{"compound": "a-InGaZnO4 (cooling rate 3 K/ps)", "system": "In atom (bonded to 6 O; 3.71 Å from the defect) at interstitial H (charge -1; as H on metal; nearest metals In at 1.9 Å, In at 2.0 Å, Ga at 2.7 Å, Ga at 2.8 Å and Zn at 3.0 Å)", "method": "HSE06 on r²SCAN geometries", "remark": "such values missed their lab check, which had only other elements; a learned potential made the glass; usually not the lowest form at this charge", "quadrupole coupling C_Q of ¹¹⁵In [MHz]": -225}